| formula | space group | system | functional | result |
|---|---|---|---|---|
| SnSi5 | Cmc21 | neutral Li interstitial, 36-atom cell | HSE06 hybrid DFT | density of states within about 0.4 eV of the Fermi level 0.144 states/eV per atom |
| La2Pd3AgGe4 | P-4m2 | neutral Pd vacancy (4-fold site), 30-atom cell | DFT (PBEsol) | density of states within about 0.4 eV of the Fermi level 0.485 states/eV per atom |
| ScAuZnIn | F-43m | Hg substituting for Zn, 1 in 8 | optPBE-vdW | density of states within about 0.4 eV of the Fermi level 0.367 states/eV per atom |
| NiPt2Fe | No. 99 | neutral Fe-site vacancy, 32 atoms per supercell | DFT (PBEsol) | density of states within about 0.4 eV of the Fermi level 1.195 states/eV per atom; spin polarisation near the Fermi level -26.62 %; net spin moment of the cell 28.59 μB; largest spin moment on one atom 2.923 μB |
| Pd12V | No. 204 | - | r²SCAN+SOC | density of states within about 0.4 eV of the Fermi level 1.189 states/eV per atom |
| Ni3Zr2Hf2As8 | No. 115 | substitutional Si impurity at the As site (site 3 of 4), Si doping level: 12.5% | r2SCAN meta-GGA | density of states within about 0.4 eV of the Fermi level 0.468 states/eV per atom |
| ScCuGa2 | P4/mmm | Lu substituting for Sc, 1 in 8 | r2SCAN meta-GGA | density of states within about 0.4 eV of the Fermi level 0.460 states/eV per atom |
| TaZrLaN3 | No. 11 | - | HSE06 hybrid DFT | density of states within about 0.4 eV of the Fermi level 0.236 states/eV per atom |
| TaMnIrRh | I-4m2 | neutral Ir-on-Mn antisite, 32-atom cell | DFT (PBEsol) | density of states within about 0.4 eV of the Fermi level 0.825 states/eV per atom; spin polarisation near the Fermi level 1.95 %; net spin moment of the cell 1.53 μB; largest spin moment on one atom 3.160 μB |
| GaAgSc | No. 157 | - | HSE06 hybrid DFT | density of states within about 0.4 eV of the Fermi level 0.325 states/eV per atom |
| RhPdCuAl | F-43m | neutral Rh-on-Pd antisite, 32-atom cell | AM05 | density of states within about 0.4 eV of the Fermi level 0.485 states/eV per atom |
| Pt8ZrSn7 | C2/m | close pair | DFT (PBEsol) | density of states within about 0.4 eV of the Fermi level 0.369 states/eV per atom |